Computed values

crystal & space group & theory & net moment [μB/atom] \\
\hline
Ba2RuTaO6 & Fm-3m & DFT-r2SCAN & 0.10 \\